Calculated properties

crystal & symmetry & method & result \\
\hline
C$_5$H$_{12}$N$_8$O$_8$ & I-4 & r2SCAN+rVV10 & rate of change of the band gap with pressure -68.8 meV/GPa; computed bandgap volume deformation potential α$_V$ 1.36 eV; computed direct-gap volume deformation potential a$_V$ 1.04 eV; bulk modulus 19.8 GPa \\
Al$_2$Ga$_3$Zn$_2$ & Immm & r2SCAN & Al 3p electron count per atom (filled states) 2.1; centre of gravity of the occupied Al 3p states with respect to the Fermi energy -4.40 eV \\
Rh$_4$FeMg$_2$Ge & P4/mmm & r2SCAN & Fe local moment 3.52 μ_B; Rh local moment 0.35 μ_B \\
RbH$_3$S$_2$O$_8$ & P2$_1$/c & r2SCAN & conduction-band effective mass at 16° from the normal to the (001) plane 0.53 m_0; electron mass parallel to the b-axis 0.55 m_0; m$_e$* at 16° from a 0.56 m_0 \\